DFT results

At the r2SCAN ΔSCF on r2SCAN+rVV10 geometries level, a surface Ru atom (bonded to 9 Ru, and to F of the adsorbate; level with the adsorbate-free surface's top heavy atom) beside intact adsorbed CH3F on bare Ru(0001) surface (coverage 0.99 per nm²) (remark: its lab check passed, but had no case like this) shows a binding energy of the Ru 3d5/2 photoemission line (zero at the Fermi level, calibrated using one measured line) of 279.74 eV, a Ru 3d5/2 binding energy shift relative to the substrate peak of -0.26 eV, an initial-state contribution to the Ru 3d5/2 core-level shift relative to the substrate peak of -0.19 eV and a relaxation contribution to the Ru 3d5/2 chemical shift with respect to the substrate peak of -0.07 eV.